Calculated properties

formula  case  functional  remark  harmonic wavenumber [cm-1]
(101) surface of α-cristobalite SiO<sub>2</sub> with 4.9 Q³ silanols/nm²  band of the torsion of OH bonded to Si (one mode per cell) at the reacting site before the step Hf-O-H* + GaMe3 → Hf-O-GaMe2* + CH4 (earlier: HfCl4 binds at O-H and loses Cl as HCl, then H2O replaces the grafted group's Cl with OH, releasing HCl (three times)), simulation cell of 1.6 nm²  r2SCAN+rVV10  such values missed their lab check in r2SCAN+rVV10  813